PBEsol gives one adsorbed Al atom on a (110)-oriented Mo substrate compressed by 3% along both in-plane directions (remark: not checked against measurements) a lowest hopping diffusion barrier of 0.458 eV. RPBE predicts that a Ni adatom on Rh(110) (remark: the same calculation in r2SCAN+rVV10 missed its lab check on barriers) has a lowest hopping diffusion barrier of 0.452 eV, an E_a for hopping along the second-fastest diffusion direction of 1.141 eV and an E_exch, barrier for swapping with a top-layer atom of 0.815 eV. r²SCAN+rVV10 predicts that an adsorbed C monomer on clean TaN(100) (cubic, distorted) (remark: this method missed its lab check on barriers; the adatom is metastable, as it's lower once it enters or rearranges the surface; it may sink or react before it hops; the slab's magnetism may be an artefact; a soft, vacancy-free slab, unlike the real crystal) has a lowest hopping diffusion barrier of 2.076 eV and an E_a for hopping along the second-fastest diffusion direction of 2.264 eV. RPBE predicts that a single adsorbed nickel atom on (110)-oriented copper strained 1.5% in biaxial tension (remark: not checked against measurements; the adatom is metastable, as it's lower once it enters or rearranges the surface) has a lowest hopping diffusion barrier of 0.300 eV, an E_a for hopping along the second-fastest diffusion direction of 1.392 eV and an E_exch, barrier for swapping with a top-layer atom of 0.316 eV. r²SCAN+rVV10 predicts that a single Mo adatom on Ti-substituted Al(111) (Ti in 1/4 of the top layer) (remark: not checked against measurements; the added element's arrangement is assumed) has a lowest hopping diffusion barrier of 0.385 eV.